DFT results

MnGa2O4 (manganese gallium oxide) (space group No. 82) by r2SCAN+U (remark: without LO-TO splitting) => highest-frequency Γ mode without LO–TO splitting 727 cm⁻¹